DFT results

| Formula | Space group | Method | Mean Eu spin moment together with the spin it induces in its surroundings [μ_B] |
|---|---|---|---|
| EuMgNa2Sb2 | Pmc21, orthorhombic | r2SCAN+U | 6.98 |